DFT results

crystal & space group & system & functional & erbium displacement from the lattice site in the +1 charge state [Å] \\
\hline
HfO2 & P42/nmc & Er on Hf's site & r²SCAN & 0.11 \\